Computed values

tetragonal ScPd5Te (P4/mmm), I-on-Te substitution (ITe), on 1 of 4 sublattice sites by DFT-HSE06 → substitution energy 1.55 eV
orthorhombic Cs2Se (Fdd2), (010) surface plane, 9.6 Å thick film by DFT-PBEsol → electron affinity 1.01 eV
Mg2Pd3Cu3 (Pmmm), neutral Mg-on-Cu antisite (next to 4 Cu, 4 Mg and 4 Pd), 32-atom cell, from the pure elements by BEEF-vdW (remark: doubtful: it includes the strain energy of another functional's geometry) → formation energy 0.06 eV
tetragonal FrLiPo (P4/nmm) by DFT-PBEsol → volume 37.4 Å³/atom
orthorhombic ScTaCo2Bi2 (Pmn2_1), (100) surface plane, 8.6 Å thick film by DFT (LDA) → ionization energy 4.36 eV
tetragonal Sc4PdIn3 (P4/mmm) by DFT-PBEsol → volume 20.6 Å³/atom
tetragonal BaAg3In (I4mm) by DFT-PBEsol → volume 25.2 Å³/atom
InGaZnO4 (R3m), Cr substituting for In, 1 in 4 by DFT-PBEsol → net spin moment of the cell 3 μB, largest spin moment on one atom 2.577 μB
tetragonal BaMgGa3 (I-4m2), neutral interstitial B atom (B_i), relative to the pure elements, supercell of 25 atoms by DFT-HSE06 (remark: doubtful: it includes the strain energy of another functional's geometry) → formation energy 2.28 eV
Rh2O3(II)-type Ga2O3, (010) surface plane, 10.0 Å thick film by HSEsol (remark: doubtful: it includes the strain energy of another functional's geometry) → surface energy 1.78 J/m2
hexagonal ordered Sc2CS0.5Se0.5 (P-6m2) by DFT-PBEsol → formation energy -1.33 eV/atom
trigonal ZrP2O6F2 (P-3m1), two-dimensional structure, 1L by DFT-PBEsol → ionization energy 7.62 eV
monoclinic InGa4Al (C2/m), (100) surface plane, 13.5 Å thick film by DFT-PBEsol → work function 4.03 eV
SnSi4C3Ge2 (Imm2), sheet, 2 layers by DFT (LDA) (remark: doubtful: differences from other cells or methods may come from unequal k-meshes, smearings or other settings) → density of states within about 0.2 eV of the Fermi level 0.170 states/eV per atom
monoclinic LaNiO3 (C2/c) by HISS (remark: doubtful) → net magnetic moment 0.20 μB/atom
Sr2GeO4 (I4/mmm) by DFT-PBEsol (remark: doubtful) → hole mass (harmonic mean over directions) 1.308 m_e
tetragonal CaLa6Te8 (I4/mmm), neutral Ca self-interstitial (Ca_i), supercell size: 30 atoms by DFT-r2SCAN → density of states within about 0.4 eV of the Fermi level 0.526 states/eV per atom
monoclinic MoVW2Se8 (P2) by r2SCAN+rVV10 → formation energy -0.57 eV/atom
monoclinic BaPtPd2 (C2/m), neutral interstitial N atom (N_i), supercell size: 36 atoms by TM → density of states within about 0.4 eV of the Fermi level 0.616 states/eV per atom
orthorhombic TaCo5 (Cmmm) by PET-OMat-S (machine-learned potential) → shear modulus (Hill average) 98.36 GPa, Young's modulus (Hill average) 252.6 GPa, Poisson's ratio (Hill average) 0.284, longitudinal speed of sound in a polycrystal 5.389 km/s, transverse speed of sound in a polycrystal 2.961 km/s, elastic Debye temperature 432.5 K
monoclinic ordered WSe0.5Te1.5 (Cm) by MVS → hole mass (harmonic mean over directions) 1.034 m_e
tetragonal PuIn (P4/mmm), (110) surface plane, 8.8 Å thick film by DFT-HSE06 (remark: doubtful: it includes the strain energy of another functional's geometry) → surface energy 0.64 J/m2
orthorhombic InGaAlP3 (Cmc2_1), (110) surface plane, 11.6 Å thick film by r2SCAN+D3(BJ) → ionization energy 5.64 eV
trigonal Na2SO3 (P-3), F-on-O substitution (FO), on 1 of 18 sublattice sites by DFT-PBEsol (remark: doubtful) → calculated widest gap near the Fermi level 2.376 eV
trigonal Mg2Ti4CN (P-3m1), (11-20) surface plane, 7.6 Å thick film by PET-MAD-S 1.6 (machine-learned potential) → surface energy 2.15 J/m2
Y3Zn11 (C2/m), neutral Y interstitial, 28-atom cell by DFT-PBEsol → density of states within about 0.4 eV of the Fermi level 0.409 states/eV per atom
LaNiCuSi2, (100) slab, ~8 Å thick, indexed on the ordered crystal's axes, outermost Cu replaced by Ag by HISS+SOC → work function 4.11 eV
orthorhombic Pb3O4 (Pbam) by DFT-r2SCAN → mean electron effective mass 0.56 m_e
trigonal ordered PtS0.5Se0.5Te (P-3m1), As-on-S substitution (AsS), on 1 of 6 sublattice sites by PET-MAD-S 1.6 (machine-learned potential) (remark: doubtful: it includes the strain energy of another functional's geometry) → substitution energy -0.32 eV
alpha-RuP4 by PET-MAD-S 1.6 (machine-learned potential) → formation energy -0.51 eV/atom
monoclinic CoPtCu3 (Cm) by PBEsol+DMFT → largest lasting moment of a d shell in the paramagnet 1.298 μB, largest instantaneous moment of a d shell 1.788 μB, mass enhancement of the quasiparticles 3.521
monoclinic CsHgBrI2 (P2_1/m) by DFT-PBEsol → formation energy -1.06 eV/atom